[DFT (r2SCAN)] ordered Al0.75In0.25O in Amm2: formation energy = -2.31 eV per atom